TaNBr4 on N-terminated ε-TaN(10-11) by rev-vdW-DF2 (remark: some starts fell apart, so it may be short-lived) => shortest bond from adsorbate Ta to surface N 2.06 Å, shortest bond from adsorbate Ta to surface Ta 2.89 Å, shortest bond from adsorbate Br to surface Ta 2.56 Å, shortest bond from adsorbate N to surface Ta 2.09 Å, longest Ta-Br bond length within the adsorbate 3.23 Å, Ta-N bond length within the adsorbate 1.88 Å